compound; system; theory; remark; result
α-cristobalite SiO2(101) with 4.9 single silanols per nm²; "reaction O-Ga(NMe2)2* + H → O-Ga(NMe2)* + HNMe2 (ligand's removal by a hydrogen atom; following O-H* + Ga(NMe2)3 → O-Ga(NMe2)2* + HNMe2; the grafted Ga is bonded to one O and one OH of the surface), 1.63 nm² cell"; HSE06-D3(BJ)//r²SCAN+rVV10; "not checked against measurements; the saddle may be that of another motion"; "transition-state energy relative to the adsorbed state 0.16 eV; apparent barrier referenced to separated reactants 0.12 eV; reverse activation barrier measured from the adsorbed final state 1.82 eV; ΔE‡_overall, largest rise from any state to a subsequent one, desorption step included 0.93 eV"
mono-Cl-terminated Si(100)-(2×1) (one Cl bonded to each dimer atom); "etch step Cl(g) → Cl (on its neighbour Si), with none of the surface's bonds parted (the first reaction of Cl• near the Si-Si back bond of (*O)(*Si)(*SiCl)SiCl; O inserted in one of its back bonds), 1.18 nm² cell"; RPBE//r²SCAN+rVV10; "r2SCAN+rVV10 missed its lab check on barriers; another bond may react more easily; its electronic state is in doubt; semilocal DFT tends to lower or remove radicals' barriers; the etchant has already bound at the start; the path was followed in a higher electronic state; the saddle may be that of another motion"; E_TS − E_IS 0.03 eV
LiF(100); ligand transfer F* + AlCl3 → Cl* + AlFCl2, which hands Cl to a top Li atom (originally bonded to 5 F), 1.18 nm² cell; rev-vdW-DF2//r²SCAN+rVV10; "r2SCAN+rVV10 missed its lab check on barriers; a higher saddle may lie on the way; a lower path may exist"; "ΔE‡ relative to the adsorbed state 0.92 eV; energy of the TS referenced to the separated reactants -0.68 eV; reverse reaction barrier with the products still adsorbed 0.70 eV; max_(i<j) (E_j − E_i) along the reaction path, including desorption 1.72 eV"
β-Si₃N₄(0001) surface with 6.0 NH₂/nm² and 6.0 NH/nm²; reaction N-H* + Nb(OEt)5 → N-Nb(OEt)4* + EtOH (first ligand exchange), 1.50 nm² cell; rev-vdW-DF2//r²SCAN+rVV10; r2SCAN+rVV10 missed its lab check on barriers; "transition-state energy above the adsorbed reactants 0.81 eV; E(TS) − E(separated reactants) -0.33 eV; E(TS) − E(adsorbed products) 0.15 eV; effective activation barrier E_eff (maximum height of any state above any preceding state, desorption included) 1.12 eV"